crystal; symmetry; system; theory; remark; result
amorphous Ga-Zn mixed oxide with a molar Ga-to-Zn ratio of 1:2; -; "O atom (neighbours Ga at 1.91 Å (which has 4 O), Zn at 1.94 Å (4 O), Zn at 1.99 Å (3 O), Zn at 2.04 Å (4 O); 2.54 Å from the defect) at interstitial H (charge -1; as H on metal; nearest metals Zn at 1.7 Å, Zn at 1.7 Å, Zn at 2.6 Å, Ga at 2.7 Å and Zn at 2.7 Å)"; HSE06 ΔSCF on r2SCAN geometries; "not checked against measurements; a learned potential made the glass; usually not the lowest form at this charge; without the cell's charged background, about 0.2 eV higher per unit of positive charge"; core-level O 1s binding-energy shift (relative to its element's mean in the defect-free film) -0.18 eV
MgO; -; gold replacing magnesium (AuMg), charge +2, spin 1/2, about D4h symmetry, nucleus: Mg with 6 O at 2.05 to 2.18 Å, 3.04 Å from the atom with the most spin, mean of 8 alike; HSE06; the isotropic part lacks core polarization; "principal ²⁵Mg hyperfine value (smallest in size) 0.54 MHz; principal ²⁵Mg hyperfine value (middle in size) 0.77 MHz; principal ²⁵Mg hyperfine value (largest in size) 0.88 MHz"
Si-Ge bond breaking by OH⁻(aq) in SiGe modeled as a Si(OH)3-Ge(SiH3)3 cluster; -; 3 extra explicit H2O, [etchant] = 1 M, associative pathway; ωB97M-V/C-PCM//B3LYP-D4; "this method missed its lab check; ωB97M-V's barriers for Ge and SiGe are far above those from measured etch rates"; "Gibbs energy barrier at 25 °C (largest rise from the reactants or any minimum reached first) 53.1 kJ/mol; log10 of the Eyring rate per bond in s⁻¹ (25 °C, 1 mol/L of etchant) 3.5"
Si(100)-(2×1) with one NH2 and one H on each dimer, all NH2 on the same side of the dimer row; -; recoil ejection of H from the surface, H atom 0.89 Å below the topmost atom, with 1 H-Si bond to the surface, 3.684 eV recoil along the outward surface normal, 1.18 nm² cell, 0 K, single trajectory; r2SCAN molecular dynamics; -; "greatest force pulling the H back 2.77 eV/Å; rise of the H at the greatest force 0.53 Å; angle of its flight from the normal (as the H comes clear) 25 degrees; kinetic energy of its lateral motion (as the H comes clear) 0.04 eV; kinetic energy of the slab (as the H comes clear) 0.03 eV; largest displacement in the slab (as the H comes clear) 0.08 Å"
unpassivated Pt(111) surface; -; "reaction Me* + H* → CH4 (ligand's removal by adsorbed hydrogen; following CH4 → Me* + H*), surface cell area 1.07 nm²"; r2SCAN+rVV10; its electronic state is in doubt; "zero-point correction to the activation barrier 0.00 eV; zero-point correction to the reaction energy (to the separated products) 0.10 eV"
Pt(111)/w-Al0.67Sc0.33N(0001)/Pt(111) capacitor in short circuit; -; 8 cation planes thick, ordered alloy with zigzag chains of the rarer cation, fcc Pt strained to fit the film, single domain, with 1/3 F added for each outermost cation at its top interface, polarized away from the top interface; LDA on r2SCAN+rVV10 geometries; "not checked against measurements; an interface reacted; includes any change in the interface's reconstruction"; energy change from the stoichiometric interface (relative to F2 at 0 K, uncorrected) -2.52 eV per F added
reaction Co(tmeda)Cl2* → Co(tmeda)Cl* + Cl* on Si-terminated CoSi2(111) precovered with 6.1 I per nm²; -; 1.49 nm² cell, tmeda: tetramethylethylenediamine; harmonic transition-state theory on optB88-vdW//rev-vdW-DF2; "the same calculation in rev-vdW-DF2 missed its lab check on clean surfaces' barriers; the layer rearranges into a higher form than its reference, and a lower one may exist; the search may have missed a lower arrangement of the layer; any barrier to entering the layer is left out; no saddle, and the path may rise further; may be too fast, as any rise to the separated fragments isn't counted"; log10 of the reaction probability per collision from the gas (300 °C, if the layer doesn't block it) -10.1
cubic BN; -; manganese replacing boron (MnB), charge 0, spin 2, about D2d symmetry, nucleus: Mn with 4 N at 1.81 to 1.82 Å, part of the defect and with the most spin; PBEsol on HSE06 geometries; "transition-metal guests' couplings missed their lab check; the ground state is unsure; the orbital term is left out, and may be large"; "isotropic ⁵⁵Mn hyperfine coupling a -63.4 MHz; axial ⁵⁵Mn hyperfine coupling b (A∥ = a + 2b) 7.28 MHz"
dried amorphous SiO2, with strained, exposed Si and 1.4 free OH per nm²; -; "reaction O-H* + Si2Cl6 → O-Si(SiCl3)Cl2* + HCl (first ligand exchange; SiCl3 = trichlorosilyl), 1.45 nm² surface cell"; RPBE//r2SCAN+rVV10; "r2SCAN+rVV10 missed its lab check on barriers; may bind too strongly, as part of the slab is held; one patch of a glass that a learned potential made"; activation barrier (from the adsorbed state) 0.96 eV
Re_2 on clean InP(110); -; lowest-energy configuration found, surface reaction allowed; PBEsol; "the same calculation in r2SCAN+rVV10 missed its lab check; may include a change of the surface itself; an atom lies within the surface; it reacts with the surface, and a lower structure may well be missing"; "binding energy per atom against isolated adatoms (positive if bound) 1.13 eV; energy per atom relative to the bulk metal 2.03 eV; binding energy per atom against free atoms (positive if bound) 6.76 eV"
gaseous Fe(CO)2(NO); -; name: dicarbonyl(nitrosyl)iron; ωB97M-V//ωB97X-D3(BJ); "a ground state's spin is unsure; spin-contaminated"; "C 2p share of the extra electron's orbital in the relaxed anion 38 %; Fe 3d share of the extra electron's orbital in the relaxed anion 24 %; O 2p share of the extra electron's orbital in the relaxed anion 22 %; N 2p share of the extra electron's orbital in the relaxed anion 9 %; share of the extra electron's orbital in the relaxed anion that lies outside the free atoms' occupied shells 6 %; root-mean-square radius of the extra electron's orbital in the relaxed anion 2.0 Å"
SnF4 surface with (001) orientation; -; reaction Sn(OH)3* + F* + H2O(g) → Sn(OH)4* + HF(g) at a top Sn atom (originally bonded to 6 F), surface unit cell of 1.65 nm²; RPBE//r2SCAN+rVV10; "not checked against measurements; a state is an ion pair, not a neutral adsorbed molecule"; reaction energy of the ligand's uptake -0.14 eV
Co_5/β-Si3N4(10-10), NH2 density 4.5 nm⁻², NH density 4.5 nm⁻²; -; minimum-energy configuration found, non-reacted with the surface; rev-vdW-DF2; "the same calculation in r2SCAN+rVV10 missed its lab check; may include a change of the surface itself; an atom lies within the surface; rests on an intact structure that is metastable against reacting with the surface"; energy to detach one atom as an isolated adatom 2.59 eV
Ga_Si near the SiO2/Al0.25Ga0.75N polar-face interfaces; -; a-SiO2/Al0.25Ga0.75N(000-1) N-face, interface 2, 5.8 Å into the a-SiO2, site bonded to 4 O; r2SCAN; "one site in one model; includes a wider rearrangement of the stack; involves a charge at which the stack's own anions bond to each other; the same calculation in HSE06 missed its lab check"; effective correlation energy U (charge 0) 0.38 eV
3C-SiC; No. 216; iron replacing silicon (FeSi), total spin moment of 3 μB in the +1 charge state and 4 μB in the 0 charge state; HSE06 + one-dimensional multiphonon theory; "from an extrapolated curve; such values missed their lab check badly, and real capture can be far faster"; "direct multiphonon capture cross-section at 300 K (hole capture at charge 0) 1.6e-15 cm²; direct multiphonon capture cross-section at 150 K (hole capture at charge 0) 2e-15 cm²; direct multiphonon capture cross-section at 450 K (hole capture at charge 0) 1.5e-15 cm²; direct multiphonon capture coefficient at 300 K (hole capture at charge 0) 1.4e-08 cm³/s; activation energy of the capture cross-section near 300 K (hole capture at charge 0) 0.00 eV"
β-Ga2O3; -; complex formed by carbon replacing oxygen and iron replacing gallium (CO–FeGa), charge +1, spin 2, on the Ga site with 6 O at a mean 2.00 Å and the O site with 3 Ga at a mean 1.87 Å, about Cs symmetry, nucleus: Ga with 3 O at 1.83 to 1.90 Å and 1 C at 1.99 Å, 3.32 Å from the atom with the most spin, mean of 2 alike; HSE06; may be spin-contaminated; "quadrupole coupling eQVzz/h of ⁶⁹Ga -29.3 MHz; field-gradient asymmetry η 0.68; net spin on the atom (in its Voronoi cell) -0.007 electrons; net s spin on the atom (in its PAW sphere) 0.002 electrons; net p spin on the atom (in its PAW sphere) -0.001 electrons; net d spin on the atom (in its PAW sphere) -0.005 electrons"